Computed values

H2O(ads) → OH(ads) + H(ads) on Mo(110) at a CH2CHCHCH2 precoverage of 1.8 nm⁻² (surface cell area 1.12 nm²) was studied in harmonic transition-state theory on RPBE//rev-vdW-DF2 (remark: the layer has a lower arrangement that the search missed), where its log10(k_1/s⁻¹), forward step, T = 200 °C equals 8.5, its log10(k_1/s⁻¹), forward step, T = 300 °C equals 9.1, its log10(k_1/s⁻¹), forward step, T = 400 °C equals 9.6 and its common logarithm of the rate constant of the back reaction in s⁻¹ per site, at 300 °C and unit coverages equals -0.9. Within harmonic transition-state theory on rev-vdW-DF2, the reaction RhCl3* → RhCl2* + Cl* on Rh(111) precovered with 9.9 CO per nm² (1.01 nm² cell) (remark: this method missed its lab check on clean surfaces' barriers; may be too fast, as any rise to the separated fragments isn't counted) is found to have a log10(k_1/s⁻¹), forward step, T = 200 °C of 7.6, a log10(k_1/s⁻¹), forward step, T = 300 °C of 8.6, a log10(k_1/s⁻¹), forward step, T = 400 °C of 9.4 and a log10 of the probability of reaction per impinging gas molecule at 300 °C, provided the layer does not block it of 0.0. Within harmonic transition-state theory on r2SCAN+rVV10//rev-vdW-DF2, the elementary step NH3* + F* ⟶ NH2* + HF* on F-precovered Ru(0001) at 11.8 F per nm² (surface cell area 1.02 nm²) (remark: the same calculation in rev-vdW-DF2 missed its lab check on clean surfaces' barriers) is found to have a common logarithm of the rate constant of the forward reaction in s⁻¹ per site, at 200 °C and unit coverages of -2.5, a common logarithm of the rate constant of the forward reaction in s⁻¹ per site, at 300 °C and unit coverages of 0.2 and a common logarithm of the rate constant of the forward reaction in s⁻¹ per site, at 400 °C and unit coverages of 2.1. SiBr3N(CH3)2* → SiBr2N(CH3)2* + Br* on the Mo/Si-terminated (110) surface of tetragonal MoSi2 was studied in harmonic transition-state theory on r2SCAN+rVV10//rev-vdW-DF2 (remark: the same calculation in rev-vdW-DF2 missed its lab check on barriers; an adsorbate has partly split; further bonds break past the saddle), where its log10(k_1/s⁻¹), forward step, T = 200 °C equals 9.5, its log10(k_1/s⁻¹), forward step, T = 300 °C equals 9.7 and its log10(k_1/s⁻¹), forward step, T = 400 °C equals 9.9. Within harmonic transition-state theory on RPBE//rev-vdW-DF2, Ir(acac)(CO)2(a) → Ir(acac)(CO)(a) + CO(a) over Ir(211) carrying a preadsorbed Al layer of 4.4 per nm² (1.82 nm² cell, acac: acetylacetonate) (remark: an adsorbed state may be short-lived; only an estimate, as no saddle converged; may be too fast, as any rise to the separated fragments isn't counted) is found to have a log10(k_1/s⁻¹), forward step, T = 200 °C of -1.2, a log10(k_1/s⁻¹), forward step, T = 300 °C of 1.0 and a log10(k_1/s⁻¹), forward step, T = 400 °C of 2.6. Within harmonic transition-state theory on optB88-vdW//rev-vdW-DF2, the reaction AlH(CH3)2* → Al(CH3)2* + H* on Al-terminated θ-CuAl2(001) precovered with 2.2 Me-amd per nm² (1.83 nm² cell, Me-amd: N,N'-dimethylacetamidinate) (remark: the same calculation in rev-vdW-DF2 missed its lab check on clean surfaces' barriers; the layer has a lower arrangement that the search missed) is found to have a log10(k_1/s⁻¹), forward step, T = 200 °C of 7.1, a log10(k_1/s⁻¹), forward step, T = 300 °C of 8.1, a log10(k_1/s⁻¹), forward step, T = 400 °C of 8.8, a common logarithm of the rate constant of the back reaction in s⁻¹ per site, at 300 °C and unit coverages of 10.6 and a log10 of the probability of reaction per impinging gas molecule at 300 °C, provided the layer does not block it of 0.0. Within harmonic transition-state theory on optB88-vdW//rev-vdW-DF2, the reaction Zr(C2H5)Cp2Cl* → Zr(C2H4)Cp2Cl* + H* on Al-terminated D023-ZrAl3(110) (remark: the same calculation in rev-vdW-DF2 missed its lab check on barriers) is found to have a log10(k_1/s⁻¹), forward step, T = 200 °C of 3.1, a log10(k_1/s⁻¹), forward step, T = 300 °C of 4.7, a log10(k_1/s⁻¹), forward step, T = 400 °C of 5.8 and a common logarithm of the rate constant of the back reaction in s⁻¹ per site, at 300 °C and unit coverages of 3.7. the reaction Ti(N(CH3)2)3(Cp)* → Ti(cyclo[CCHCHCHCH])(N(CH3)2)3* + H* on Si-terminated C54-TiSi2(111) precovered with 17.6 Ti per nm² (1.82 nm² cell) was studied in harmonic transition-state theory on rev-vdW-DF2 (remark: this method missed its lab check on clean surfaces' barriers; the program warned about an electronic state; an adsorbed state may be short-lived; may be too fast, as any rise to the separated fragments isn't counted), where its log10(k_1/s⁻¹), forward step, T = 200 °C equals 12.2, its log10(k_1/s⁻¹), forward step, T = 300 °C equals 12.4 and its log10(k_1/s⁻¹), forward step, T = 400 °C equals 12.6. the reaction Ni(Me-amd)2* → Ni(Me-amd)* + Me-amd* on Al/Ni-terminated NiAl(110) precovered with 1.8 CH3CH(CH2)CH3 per nm² (1.64 nm² cell, Me-amd: N,N'-dimethylacetamidinate) was studied in harmonic transition-state theory on rev-vdW-DF2 (remark: this method missed its lab check on clean surfaces' barriers; may be too fast, as any rise to the separated fragments isn't counted), where its log10(k_1/s⁻¹), forward step, T = 200 °C equals 5.9, its log10(k_1/s⁻¹), forward step, T = 300 °C equals 7.4, its log10(k_1/s⁻¹), forward step, T = 400 °C equals 8.4 and its log10 of the probability of reaction per impinging gas molecule at 300 °C, provided the layer does not block it equals 0.0. Within harmonic transition-state theory on RPBE//rev-vdW-DF2, the reaction Al(N(CH3)2)3* → Al(N(CH3)2)2* + N(CH3)2* on Al-terminated RuAl(100) precovered with 1.9 dmbd per nm² (1.61 nm² cell, dmbd: 2,3-dimethylbutadiene) (remark: the layer rearranges into a higher form than its reference, and a lower one may exist; may be too fast, as any rise to the separated fragments isn't counted; the reactant is unbound in this method, so this means little) is found to have a log10(k_1/s⁻¹), forward step, T = 200 °C of -26.0, a log10(k_1/s⁻¹), forward step, T = 300 °C of -19.9 and a log10(k_1/s⁻¹), forward step, T = 400 °C of -15.7. H atom transfer from adsorbed CH3CH(CH3)NCCH3 to the Al-terminated Ni2Al3(10-11) surface, leaving CH3C(CH3)NCCH3* was studied in harmonic transition-state theory on r2SCAN+rVV10//rev-vdW-DF2 (remark: the same calculation in rev-vdW-DF2 missed its lab check on barriers), where its log10(k_1/s⁻¹), forward step, T = 200 °C equals 1.3, its log10(k_1/s⁻¹), forward step, T = 300 °C equals 3.4, its log10(k_1/s⁻¹), forward step, T = 400 °C equals 4.9 and its common logarithm of the rate constant of the back reaction in s⁻¹ per site, at 300 °C and unit coverages equals 6.0. Within harmonic transition-state theory on r2SCAN+rVV10//rev-vdW-DF2, the splitting of adsorbed SiHF3 into adsorbed SiF3 and one hydrogen adatom on the silicon-terminated (210) face of HfSi (axis lengths b < c < a) (remark: the same calculation in rev-vdW-DF2 missed its lab check on barriers) is found to have a log10(k_1/s⁻¹), forward step, T = 200 °C of 11.9, a log10(k_1/s⁻¹), forward step, T = 300 °C of 12.2, a log10(k_1/s⁻¹), forward step, T = 400 °C of 12.4, a common logarithm of the rate constant of the back reaction in s⁻¹ per site, at 300 °C and unit coverages of 12.1 and a log10 of the probability of reaction per surface impingement from the gas at 300 °C of 0.0.